First-principles data

We ran PBE on intermetallic NaIn3 (Pm-3m, cubic) (at the lattice parameters of NaPb3) (remark: doubtful) and found that its average vF is 10.02 10⁵ m/s.